Calculations on an H atom (neighbours Zn at 1.68 Å (which has 4 O), Zn at 1.73 Å (3 O); nearest O at 2.60 and 2.70 Å) at an O vacancy holding two H (charge 0; as two H on metals; the missing O was bonded to 2 In and 2 Zn; nearest metals In at 2.1 Å, Zn at 2.2 Å, Zn at 2.4 Å, In at 2.8 Å and Zn at 3.0 Å) in amorphous In-Zn-O with In:Zn = 1:2 with LAK on r²SCAN geometries (remark: such values missed their lab check, which had only other elements; a learned potential made the glass; includes a lasting rearrangement of the glass) yield a C_Q (e²qQ/h) of ²H of -0.040 MHz and an EFG tensor asymmetry of 0.80.
With rev-vdW-DF2, we obtain for atomic O adsorbed on Rh(111) precovered with 2.5 Me-amd per nm² (1.57 nm² cell, Me-amd: N,N'-dimethylacetamidinate) a Bader net charge Q_ads of -0.79 e, a Δφ on adsorption of 0.04 eV and a top harmonic vibrational frequency of the adsorbed species of 476 1/cm.
Calculations on a layer of atomic N on the Si-terminated IrSi(011) surface (axes b < a < c, 5.1 N atoms/nm²) with RPBE on rescaled rev-vdW-DF2 geometries (remark: the same calculation in rev-vdW-DF2 missed its lab check on pure metals; the layer reconstructs the surface, and other reconstructions may be lower; metastable, as a structure with two adatoms bonded lies lower) yield an integral adsorption energy per N atom relative to gaseous NH₃ − 3/2 H₂, negative if exothermic of 1.96 eV.
Calculations on a-Ga₂O₃ with interstitial Cl (Fermi level at the conduction band minimum, against ½Cl2) with HSE06 (relaxed in HSE06) (remark: a learned potential made the glass; not checked against measurements) yield a standard deviation of the formation energy over sites, charge state -1 of 0.36 eV.
Calculations on monoclinic P21/c ZrO₂ with 12.5% cation-site Al doping and 3.12% of O sites vacant for charge compensation (clamped to the polar phase's (001) plane at +2% biaxial strain, in its own lowest orientation, one quasi-random Zr28Al4O62 cell) with r²SCAN+rVV10 yield an effective coordination number of aluminum of 5.3, a mean bond length at Al sites of 1.908 Å, an effective coordination number of zirconium of 6.4, a mean bond length at Zr sites of 2.127 Å, an effective coordination number of oxygen of 3.2 and a mean bond length at O sites of 2.094 Å.
With r²SCAN+rVV10, we obtain for an isolated Hf adatom on the bare TaC(100) surface (remark: this method missed its lab check on barriers) an adatom migration barrier for hopping in the most favorable direction of 0.176 eV.
Calculations on intact adsorbed NEt3 on adsorbate-free Cu (111) facet (coverage 1.14 per nm²) with r²SCAN on r²SCAN+rVV10 geometries yield a work function of the adsorbate-covered surface of 3.82 eV.
With r2SCAN, we obtain for an In atom (neighbours O at 2.13, 2.13, 2.16, 2.19, 2.25 and 2.29 Å; nearest metal Ga at 3.08 Å) in amorphous In-Ga-O with In:Ga = 2:1 (defect-free, quenched sample 6) (remark: not checked against measurements; a learned potential made the glass) an In 1s binding energy shift without final-state effects, relative to the In average in the defect-free film of -0.28 eV.
With ωB97M-V/C-PCM//B3LYP-D4, we obtain for the aqueous cleavage of the Si-N bond of Si(NH2)2(OH)-NHSiH3 (a cluster model of silicon nitride) by F⁻ (2 further explicit waters, etchant at 1 mol/L, associative path) (remark: this method missed its lab check; in ωB97M-V/SMD it lies below a neighboring minimum, so is no barrier from that side) a ΔG‡ for Si-N cleavage with H transfer via TS3 measured from the separated reactants at 25 °C of 69.7 kJ mol⁻¹.
With r²SCAN+rVV10, we obtain for a neutral Ga atom on Al's site in H-covered (000-1) surface of AlN (H on three top atoms in four, 1.00 nm² cell) a bond length averaged over all bonds from a second-atomic-layer Ga atom to the host lattice of 1.93 Å, a mean Ga–host nearest-neighbor distance in the fourth atomic layer of 1.95 Å and an average Ga–host bond length for Ga in the sixth atomic layer of 1.94 Å.
With r²SCAN+rVV10, we obtain for the band of the antisymmetric Hf-Cl stretch of Cl bonded to Hf (mixed with the skeletal bend at Si bonded to four O; 2 modes per cell) at the reacting site after the step Si-O-H* + HfCl4 → Si-O-HfCl3* + HCl (earlier: SiCl4 binds at O-H and loses Cl as HCl, then H2O replaces the grafted group's Cl with OH, releasing HCl (three times)) on α-cristobalite SiO₂(101) surface with 4.9 single silanol groups per nm² (1.6 nm² cell) (remark: such values missed their lab check in r2SCAN+rVV10; the product may have lower forms; less sure, as it couples to atoms that were held) a minimum harmonic wavenumber among the band's modes of 340 1/cm and a position of the band's highest-lying mode in the harmonic approximation of 344 1/cm.
Calculations on coplanar Se_S–V_S defect pair in 2D 2H-MoS₂ (free-standing monolayer) with rev-vdW-DF2 (remark: not checked against measurements) yield a neutral defect formation energy (solid selenium and α-sulfur references) of 3.23 eV.
Calculations on aqueous HCl etching of the Hf–O bond of Hf(OH)₃-OAl(OH)₂(H₂O) (cluster model of doped/mixed HfO₂) (3 further explicit waters, etchant at 1 mol/L, its parts already together, direct path with no adduct) with PBE0-D3(BJ)/SMD//B3LYP-D4 (remark: this method missed its lab check; the change with temperature is unreliable; the metal has fewer neighbors than in many solids, so may react far more easily than its film; the metal may hold too few waters; ωB97M-V's barriers on metals are below measured ones; forms with a further bridge, which can be much lower, were left out) yield a common logarithm of the transition-state theory (TST) rate per bond per second with 1 molar pre-associated etchant at 80 °C of 3.2.
Calculations on substitutional W at the Ti site 4.6 Å below the Si/Ti-terminated C54-TiSi₂(131) surface (axes a < b < c) with rev-vdW-DF2 yield a shortest W–Ti distance of 3.18 Å.
Calculations on the reaction CH2OH* → CH2* + OH* on Ir(100) with rev-vdW-DF2 yield a r(C···O) of the scissile bond in the transition structure of 1.90 Å, an abs(ν_imag) at the TS, rigid slab of 372 1/cm, a net charge on the adsorbate at the saddle point (Bader partitioning) of -0.29 e and a change in forward activation energy on including zero-point energy of -0.08 eV.
With r²SCAN+rVV10, we obtain for 4-layer GaS with stacking sequence AbbA-BccB-CbbC-AccA (sites lettered from the bottom, anions in capitals) an a (constrained to the monolayer lattice constant a_ML) of 3.576 Å.